* K₂TeBr₃Cl₃ [Cm, #8]: MACE-MPA-0 (machine-learned potential) enthalpy of formation -1.30 eV per atom
* MnW₃Ta₂ [R3̄m, #166]: DFT-PBEsol enthalpy of formation 0.03 eV per atom
* Al₂RbCsS₄ [C2, #5]: DFT-r2SCAN enthalpy of formation -1.55 eV per atom
* Cu3N [P6322]: DFT-HSE06 (remark: doubtful: it includes the strain energy of another functional's geometry) enthalpy of formation 0.46 eV per atom [observed: Cu3N (D0_9, Pm-3m): formation enthalpy 74.4 kJ/mol (298.15 K)]
* SnPtMg₂ [P6₃/mmc, #194]: DFT-HSE06 enthalpy of formation -0.66 eV per atom
* Ru₂Mo [I4/mmm, #139]: RPA@r2SCAN enthalpy of formation 0.11 eV per atom
* SnMg₃K₂P₄ [C222, #21]: SCAN (remark: doubtful: it includes the strain energy of another functional's geometry) enthalpy of formation -0.63 eV per atom
* GaIn₂Ag₃Te₆ [C2, #5]: DFT (LDA) enthalpy of formation -0.19 eV per atom
* MgFe2O3 [Immm]: TM (remark: doubtful: it includes the strain energy of another functional's geometry) enthalpy of formation -1.61 eV per atom
* CdCa₃O₄ [Pm3̄m, #221]: RPA@r2SCAN enthalpy of formation -2.76 eV per atom
* Cd₂PbTe₃ [Imm2, #44]: DFT-r2SCAN enthalpy of formation -0.45 eV per atom
* SnZnCuAgTe₄ [I4̄, #82]: DFT-PBEsol enthalpy of formation -0.16 eV per atom
* AgTiZr₄ [P4/mmm, #123]: DFT-r2SCAN enthalpy of formation 0.00 eV per atom
* half-Heusler BiIrHf: PET-OMat-S (machine-learned potential) enthalpy of formation -0.58 eV per atom
* SnLa₄Se₃ [I4/mmm, #139]: rev-vdW-DF2 enthalpy of formation -1.72 eV per atom
* HgBeGe₂P₄ [I4̄, #82]: MACE-MPA-0 (machine-learned potential) enthalpy of formation -0.10 eV per atom